First-principles data

Within HSE06 hybrid DFT, rhombohedral PdPbF6(11-20) (R-3m, No. 166) (11.0 Å film) is found to have a calculated energy band gap of 3.19 eV.
A sheet of monoclinic Pt4SSe4Te3 (Pm, No. 6) (1 layer) was studied in BEEF-vdW, where its calculated energy band gap equals 0.64 eV.